Crystal; Space group; Method; Result
RbRhTeO6; P312, no. 149; DFT-HSE06; theoretical bandgap energy 1.73 eV
Sr2MgAu4Si3; P-4m2, no. 115; DFT-r2SCAN; "small-sphere absorption in water over the 400–700 nm range 20 μm²/μm³; small-sphere absorption in water over the 700–1350 nm range 7.9 μm²/μm³"
Mg2Rh; I4/mmm; DFT-r2SCAN; "wavelength of the dip in R(λ) 410 nm; R at the reflectance dip 34 %"
Ta6C5; P3112; DFT-r2SCAN; "avg. Bader vol. (Ta) 12.5 Å³; avg. Bader vol. (C) 11.4 Å³"
BaAgGaF6; P312, no. 149; DFT-r2SCAN; "m_e* (DOS) 0.58 mₑ; N_C (300 K) 1.1e+19 cm⁻³; CB1–CB2 separation 3.06 eV; hole density-of-states effective mass 39 mₑ; N_V (300 K) 6.1e+21 cm⁻³; splitting of the top two valence bands 0.00 eV"
BaLa2Ag2In2; R-3m, no. 166; DFT-r2SCAN; "absolute value of eQV_zz/h at the lanthanum nucleus 32.3 MHz; position of the highest-frequency peak in the lanthanum NQR spectrum 6.92 MHz; principal component of the electric field gradient at the silver site 11.7 ×10²¹ V/m²; η_Q(Ag) 0.00; principal component of the electric field gradient at the indium site 4.15 ×10²¹ V/m²; η_Q(In) 0.00"
C6H8Cl2O4Pb2; P21/c, no. 14; r2SCAN+rVV10 shifted to the HSE06 gap; "zero-frequency electronic refractive index 1.93; ε_inf 3.71; refractive index n (λ = 589 nm) 1.97; long-wavelength birefringence 0.152; 589 nm birefringence 0.169; Abbe value 28"
CuAuGa2Te4; I-4, no. 82; r2SCAN+rVV10; splitting of the top two valence bands 0.00 eV
SrCuGa4; Cmcm, no. 63; DFT-r2SCAN; formation enthalpy -0.30 eV per atom
SrGa3Sn; Imm2, no. 44; DFT-r2SCAN; formation enthalpy -0.39 eV per atom
LiZnCrF6; P-31c; r2SCAN+U; "m* of holes parallel to the (001) plane 28 mₑ; hole effective mass along the c axis 14 mₑ"
La3YTi4O14; R-3m, no. 166; DFT-r2SCAN; "energy above the hull (EAH) 50 meV/atom; cohesive energy E_c 6.98 eV per atom; mass per unit volume 5.53 g cm⁻³"
LiWF6; P-1, no. 2; r2SCAN+U shifted to the HSE06 gap; "theoretical absorption onset relative to the band gap 3.95 eV; direct absorption edge (α = 10 μm⁻¹) 6.18 eV; linear absorption coefficient (direct transitions, 589 nm) 0.00 per μm; theoretical maximum power conversion efficiency of a 0.5 μm thick solar cell from direct absorption 2.5 %"
Cs2SeS2; Cmc21, no. 36; r2SCAN+rVV10; "energy above the hull (EAH) 0.0 meV/atom; cohesive energy E_c 3.11 eV per atom; mass per unit volume 3.99 g cm⁻³"
C12H12N2O2S2; P-1, no. 2; r2SCAN+rVV10 shifted to the HSE06 gap; "zero-frequency electronic refractive index 1.85; ε_inf 3.41; refractive index n (λ = 589 nm) 1.91; long-wavelength birefringence 0.476; 589 nm birefringence 0.561; Abbe value 18"
TiPt5; Cmmm, no. 65; DFT-r2SCAN; "color coordinate L* 85; a* coordinate in CIELAB color space 0.00; b* coordinate in CIELAB colour space 1; colour coordinate C* (CIELAB) 1"